First-principles data

* ordered In₂.₅Al₀.₅NAs₂ (P3m1, #156), neutral hydrogen interstitial, 36-atom supercell, referenced to the pure elements: DFT (r2SCAN) defect formation energy -0.57 eV
* Ti₄MnAu₃ (P4/mmm, #123), titanium-site zirconium (13-fold site), x_Zr = 25%: DFT-PBEsol density of states within about 0.4 eV of the Fermi level 1.012 states/eV per atom, spin polarisation near the Fermi level 2.11 %, net spin moment of the cell 1.202 μB, largest spin moment on one atom 0.516 μB
* Ba₂Zn(110) (I4/mmm, #139), 5.7 Å thin film: hybrid DFT (HSE06) density of states within about 0.2 eV of the Fermi level 1.048 states/eV per atom
* TiTaSn₄ (I4/mcm, #140), tantalum-site bismuth, 1 of 4 replaced: mBEEF density of states within about 0.4 eV of the Fermi level 0.598 states/eV per atom
* ordered Hg₀.₅Zn₀.₅Se₀.₂₅Te₀.₇₅ (P4̄m2, #115), zinc-site indium, 1 of 8 replaced: r2SCAN+D3(BJ)-ATM (remark: doubtful: it includes the strain energy of another functional's geometry) substitution energy 0.81 eV
* LaNiBi (P6₃/mmc, #194), bismuth-site lead, 1 of 12 replaced: hybrid DFT (HSE06) (remark: doubtful: the average over energy may be far from the value at the Fermi level itself, and can even change the other way) density of states within about 0.4 eV of the Fermi level 0.239 states/eV per atom
* FrCrSe₂(112̄0) (R3̄m, #166), 7.7 Å thin film: DFT-PBEsol electron affinity 2.83 eV
* Sr₂In₃Bi₂ (C2/m, #12): DFT-PBEsol elastic Debye temperature 101.5 K
* Na₅NpO₆ (C2/m, #12), neutral oxygen vacancy (site 2 of 2), 36-atom simulation cell: HLE17 net spin moment of the cell 2 μB, largest spin moment on one atom 1.530 μB
* Ca₂IrZn₆(101̄0) (P3̄m1, #164), 9.6 Å thin film: PET-OMat-S (machine-learned potential) surface energy 0.66 J/m2
* Mn₂FePtNiPd₇ (Cm, #8): hybrid DFT (HSE06) (remark: doubtful: it includes the strain energy of another functional's geometry) energy of formation -0.48 eV/atom
* TiZrTaSe6, sheet: DFT (r2SCAN) lattice constant a 6.283 Å, height between the outermost atoms 3.143 Å